DFT results

AsAuBa (P-6m2) was studied in DFT (PBEsol), where its bulk modulus K equals 60 GPa.